Simulation summary

hexagonal Ga2 Sr1 in P6/mmm (+4.5% [11̄00] uniaxial strain) was studied in DFT-PBEsol, where its V/N equals 25.7 Å3/atom.
trigonal ordered Hf₀.₅Ti₂.₅C₂ in P3m1 (under an applied pressure of 16 GPa) was studied in DFT-r2SCAN, where its V/N equals 11.7 Å3/atom.